Simulation summary

At the r2SCAN with spin–orbit coupling level, VCoNiPt (Pmmm, no. 47) shows a Ni orbital moment for magnetization along the b axis of 0.009 μ_B.
According to r2SCAN with spin–orbit coupling, Ti6NiCu (I4/mmm) has a Ni orbital magnetic moment (spin quantization axis along [0 1 −0.07]) of 0.031 μ_B.